DFT results

formula  space group  case  functional  remark  adsorption energy per O atom (against ½ O2, negative if bound, without zero-point energy) [eV]
CoSi  P213  free-standing 0.62 nm thick (110) film, 12 atomic layers, both faces Si-terminated and cut 0.58 Å above the next Co/Si layer, with 3.7 O atoms/nm² adsorbed in an ordered layer on the top face  r2SCAN  not checked against measurements; magnetic here, unlike the bulk, perhaps spuriously  -3.19
NbP  I41md  free-standing 0.67 nm thick (100) film, 4 atomic layers, with 2.6 O atoms/nm² adsorbed in an ordered layer on the top face  PBEsol on rescaled r2SCAN geometries  not checked against measurements  -5.19